DFT results

DFT-r2SCAN run on CaCuScTe₂S (Cmcm) finished: elastic constant C44 = 28.5 GPa, elastic constant C55 = 24.7 GPa, elastic constant C66 = 38.5 GPa